DFT results

An In-on-Te substitution in SnTeS4 (space group Pmn2_1) (sublattice concentration 1/4) was studied in DSH (remark: doubtful), where its theoretical widest gap near the Fermi level equals 0.721 eV, its net spin moment of the cell equals 0.500 μB and its largest spin moment on one atom equals 0.071 μB. Within HISS, a (100)-oriented surface of SnZn2Sb2 (space group I4cm) (16.6 Å thick film) (remark: doubtful: it includes the strain energy of another functional's geometry) is found to have a surface energy of 0.37 J/m2. Within rev-vdW-DF2, HgSnBi2 (space group R-3m) is found to have a lowest optical phonon at the zone centre (negative if imaginary) of 48.04 cm⁻¹. Within MS-PBEl, Cu2HfP2 (space group P-3m1) (remark: doubtful: it includes the strain energy of another functional's geometry) is found to have a formation energy of -0.59 eV/atom. A (10-10)-oriented surface of BaRh2In (space group R-3m) (8.0 Å thick film) was studied in PET-OMat-S (machine-learned potential), where its surface energy equals 1.01 J/m2. Within SevenNet-0 (machine-learned potential), Co6BSiGe (space group P-6) (remark: doubtful: it relaxed to a cell whose proportions differ from the given one's by over 8%) is found to have a volume of 10.5 Å³/atom. Within vdW-DF-C09, a neutral C vacancy in HfWRuC (space group P-6m2) (32-atom cell) is found to have a density of states within about 0.4 eV of the Fermi level of 0.609 states/eV per atom. A (010)-oriented surface of WMo2Ge6 (space group Immm) (12.3 Å thick film) was studied in r²SCAN+SOC, where its theoretical band gap equals 0.00 eV.